Computed values

Ni3Co4Pt3 (P3m1) by DFT-PBEsol → average volume per atom 12.2 Å3/atom
Au5Mo3 (Cmmm, no. 65) by DFT-PBEsol → average volume per atom 16.3 Å3/atom